{"compound": "α-cristobalite SiO2(101) with 4.9 single silanols per nm²", "system": "band of the C-H stretch of CH2 bonded to C and N (the 2nd highest in wavenumber of 3 such; one mode per cell) at the reacting site after the step O-H* + SiMe3(NC4H8) → O-SiMe2(NC4H8)* + CH4, 1.6 nm² cell", "method": "rev-vdW-DF2", "remark": "the product may have lower forms", "average length of the stretching bonds [Å]": 1.101}